Computed values

Formula; Case; Theory; Remark; Result
the reaction Mo(C6H6)(CO)3* → Mo(cyclo[CCHCHCHCHCH])(CO)3* + H* on Mo(110) precovered with 9.1 CO per nm²; 1.75 nm² cell; r2SCAN+rVV10//rev-vdW-DF2; "the same calculation in rev-vdW-DF2 missed its lab check on clean surfaces' barriers; the barrier may be too high, as the path starts above the reactants' lowest state"; energy barrier for the surface reaction from the adsorbed initial state 2.95 eV
the reaction Al(CH3CH(CH2)CH3)2* + ZrCp2Cl2* → Al(CH3CH(CH2)CH3)2Cl* + ZrCp2Cl* on Al-terminated D023-ZrAl3(110); -; optB88-vdW//rev-vdW-DF2; this method puts whole depositions too far uphill; reaction energy for separately adsorbed reactants and products -0.40 eV